intermetallic Sr3Zn2 in P4/mbm, no. 127; r2SCAN; Im ε_inter at ħω = 3 eV: 1.8; Im ε_inter at ħω = 5 eV: 2.5